Simulation summary

SiH3 adsorbed on Rh(111) precovered with 9.9 Si per nm², 1.01 nm² cell | rev-vdW-DF2 (remark: this method missed its lab check on clean surfaces) | formation energy (against SiH4(g) and H2(g)) -0.79 eV
La,Sc-codoped polar orthorhombic (Pca2_1) HfO2 with La on 3.12% and Sc on 3.12% of the cation sites and compensating vacancies on 1.56% of the O sites, mechanically free, single Hf30LaScO63 SQS, monodomain, long axis as 1, polarization as 3, sign of P taken from the fluorite reference | DFT (PBEsol) (remark: not checked against measurements) | elastic constant C11 372 GPa | elastic constant C22 370 GPa | elastic constant C33 370 GPa | elastic constant C23 122 GPa | elastic constant C13 114 GPa | elastic constant C12 144 GPa
methylated amorphous SiO2 (a model of SiOCH), with 2.8 Si-CH3 and 1.4 OH per nm², reaction CoCp(CO)2 → Co(C5H5)(CO)* + CO (CoCp(CO)2 = dicarbonyl(cyclopentadienyl)cobalt), 1.45 nm² cell | r2SCAN+rVV10 (remark: not checked against measurements; one patch of a glass that a learned potential made; the slab may have a lower form) | reaction energy (from the separated reactants to the adsorbed products) 1.20 eV | reaction energy (from the separated reactants to the separated products) 1.65 eV | desorption energy of the gaseous product 0.44 eV
tetragonal (P42/nmc) Hf0.5Zr0.5O2 with Gd on 6.25% of the cation sites and compensating vacancies on 1.56% of the O sites, clamped to the polar phase's (001) plane at -3% biaxial strain, in its own lowest orientation, one quasi-random Hf15Zr15Gd2O63 cell | HSE06 on r2SCAN+rVV10 geometries (remark: not checked against measurements; 4f levels left out) | computed band gap (counting any defect levels) 5.71 eV
rutile TiO2 with 2 In for Ti and 2 interstitial H in 8 formula units, lowest arrangement found, stress-free, space group Ima2, the ideal rutile cell's axes a ≤ b | PBEsol on r2SCAN+rVV10 geometries (remark: not checked against measurements) | mean Born effective charge of Ti along a 5.65 e | mean Born effective charge of Ti along b 5.65 e | mean Born effective charge of Ti along c 6.37 e | mean Born effective charge of In along a 3.75 e | mean Born effective charge of In along b 3.75 e | mean Born effective charge of In along c 3.83 e
TiN(111) with a full monolayer of O at the next-layer N lattice sites and 1/3 ML H bonded to O, tetrakis(dimethylamido)hafnium adsorbed on a full inhibitor layer of trimethoxy(propyl)silane (bound by Si(nPr)(OMe)3 + H* → SiC5H13O2* + CH4O; 1.8 per nm²), less one molecule per cell,, in-plane cell area 1.62 nm², pressure of the gas 10 Pa | transition-state theory on optB88-vdW//r2SCAN+rVV10 (remark: not checked against measurements; with estimated vibrations) | log10 of the equilibrium fractional coverage by the intact molecule, ignoring reactions (250 °C) -3.5
hexagonal ZnO (P63mc) in which Sn substitutes for 2.08% of the Zn (dopant concentration 8.8×10²⁰ cm⁻³), periodically doped with neutral impurities, r2SCAN cell parameters from before doping, excluding SOC | TASK on r2SCAN geometries (remark: not checked against measurements; the conduction band edge is ill-defined) | shift on doping of the lowest level into which the conduction band edge splits -0.529 eV | spectral weight of the lowest level into which the conduction band edge splits 71 % | shift on doping of the second-lowest level into which the conduction band edge splits 0.867 eV | spectral weight of the second-lowest level into which the conduction band edge splits 28 %
Zn in place of one Cu atom 3.7 Å below the Cu(110) surface | rev-vdW-DF2 | height of Zn above the clean surface's top atoms -3.72 Å | displacement of Zn from the lattice site 0.02 Å | distance from Zn to the nearest Cu 2.56 Å | Bader charge of Zn 0.22 e | largest displacement of a host atom 0.04 Å
fragmentation of an isolated GeH3(NiPr2) molecule into GeH3⁻ and NiPr2 upon electron attachment | ωB97M-V//ωB97X-D3(BJ) (remark: not checked against measurements) | thermochemical threshold energy at 0 K 1.28 eV
wurtzite AlN in which Hf replaces 2.08% of the cations and C replaces 2.08% of the anions, cell and ions relaxed to zero stress, one Al47HfCN47 SQS cell, single ferroelectric domain | DFT (PBEsol) (remark: not checked against measurements) | piezoelectric constant e33 1.83 C/m² | piezoelectric constant e31 -0.68 C/m² | piezoelectric constant e15 -0.32 C/m² | piezoelectric constant e31,f of a clamped film -1.26 C/m²
a-HfO2 with OH coverage of 6.7 nm⁻², C atom (in C4H10Al; bonded to 2 H, C and Al; one of 2 alike) of the adsorbed product of the step O-H* + AlEt3 → O-AlEt2* + C2H6, surface coverage 0.84 nm⁻² | HSE06 ΔSCF on r2SCAN+rVV10 geometries (remark: not checked against measurements; one small patch, and a learned potential made the glass; the product may have lower forms) | core-level C 1s binding-energy shift (relative to C bonded to 2 H, C and Al in gaseous AlEt3) -1.79 eV
HCO on Co/Si-terminated CoSi(100) | r2SCAN+rVV10//rev-vdW-DF2 (remark: the same calculation in rev-vdW-DF2 missed its lab check; some starts fell apart, so it may be short-lived; the slab's lower magnetic state isn't used) | formation energy (against CH4(g), H2O(g) and H2(g)) 1.34 eV
Cl⁺ fragment ion production via e⁻ + InCl2(OH) → InCl(OH) + Cl⁺ + 2e⁻ in the gas phase | B2GP-PLYP-D3(BJ)//ωB97X-D3(BJ) (remark: not checked against measurements) | thermochemical threshold energy at 0 K 16.53 eV
H_i defect in amorphous In-Ga-Zn oxide, cation ratio In:Ga:Zn = 4:1:1, 174-atom supercell, sample 4 | DD-PBE0 (remark: a learned potential made the glass; the activation energy is too high, to judge by measurements) | long-range migration barrier from the deepest site (charge +1) 1.48 eV
NiSi2 (space group Fm-3m), free-standing 0.86 nm diameter [100] nanowire, 24 atoms per repeat, as Ni8Si16 | RPBE on rescaled r2SCAN geometries (remark: run without spin, though it may be magnetic) | density of states at the Fermi level 0.594 states/(eV atom)
splitting of chemisorbed AlCl2 into adsorbed AlCl and a chlorine adatom on Al-terminated θ-CuAl2(001) | rev-vdW-DF2 | Al-Cl distance in the transition state (breaking bond) 3.20 Å | magnitude of the transition state's imaginary frequency (rigid slab) 47 cm-1 | net Bader charge on the adsorbate in the transition state -0.89 e | zero-point correction to the forward barrier -0.02 eV
diamond cubic Si (space group Fd-3m), Tl on a lattice site, charge 0, spin 1/2, about C3v symmetry, nucleus: Si with 4 Si at 2.35 to 2.36 Å, 3.71 Å from the atom with the most spin, mean of 3 alike | hybrid DFT (HSE06) (remark: probably depends on the cell's size) | net spin on the atom (in its Voronoi cell) 0.032 electrons | net s spin on the atom (in its PAW sphere) 0.001 electrons | net p spin on the atom (in its PAW sphere) 0.014 electrons | net d spin on the atom (in its PAW sphere) 0.001 electrons
Mo(C6H6)(CO) on Mo(110) with 8.0 preadsorbed O atoms per nm², slab area 1.12 × 10⁻¹⁴ cm² per cell | rev-vdW-DF2 (remark: the layer rearranges into a higher form than its reference, and a lower one may exist) | net Bader charge on the adsorbate -0.65 e | work function change on adsorption -0.92 eV | highest harmonic wavenumber of the adsorbate 3120 cm-1
4H-SiC, complex formed by an O dopant on a C site and a missing Si atom, ground-state configuration in each charge state | hybrid DFT (HSE06) (remark: not checked against measurements) | lowest principal value of the elastic dipole (positive if it expands the crystal) (charge 0) -5.3 eV | middle principal value of the elastic dipole (positive if it expands the crystal) (charge 0) -3.9 eV | highest principal value of the elastic dipole (positive if it expands the crystal) (charge 0) 6.0 eV
amorphous InZnO_x (In/Zn = 2/1), In atom (neighbours O at 2.12, 2.17, 2.17, 2.20, 2.21 and 2.24 Å; nearest metal Zn at 3.02 Å), quenched sample no. 1, free of defects | r2SCAN ΔSCF (remark: not checked against measurements; a learned potential made the glass) | core-level In 3d binding-energy shift (relative to its element's mean in the defect-free film) -0.26 eV
Al at the coincidence interface of Cu(111) with Ta-terminated trigonal Ta2N(0001), one solute atom per 0.72 nm², matched at 13:9 surface cells, rotated by 13.9°, Ta2N strained by -1.2% and -1.2% | DFT (r2SCAN) (remark: this method missed its lab check; an idealized interface, with no sites tried inside the Ta2N; the conductor would break within itself first) | Rice-Wang change in the work of separation per solute atom (negative if embrittling) (solute on the Ta2N fracture surface) 0.68 eV | change in the work of separation per area (solute on the Ta2N fracture surface) 0.15 J/m²
an isolated pair of neutral Ge and Ag atoms, lowest electronic state found, head-on collision, by centre-of-mass energy | scalar-relativistic Hartree-Fock (remark: not checked against measurements) | distance of closest approach (at 1000 eV) 0.632 Å | distance of closest approach (at 3000 eV) 0.4569 Å
hydroxylated h-La2O3(0001) with 10.0 OH nm⁻², reaction aniline → NHPh* + H* (by N-H scission), 1.20 nm² of surface per supercell | ωB97M-V//r2SCAN+rVV10 (remark: r2SCAN+rVV10 missed its lab check on barriers; the slab has a lower form; the surface has many forms, and lower ones may exist) | transition-state energy (relative to the separated reactants) -0.62 eV
reaction Mo(HN(CH3)2)N* → MoN* + HN(CH3)2* on Mo/N-terminated β-Mo2N(001) | harmonic transition-state theory on r2SCAN+rVV10//rev-vdW-DF2 (remark: the same calculation in rev-vdW-DF2 missed its lab check on barriers) | log10 of the backward rate constant in s⁻¹ (300 °C, per site at unit coverages) 7.1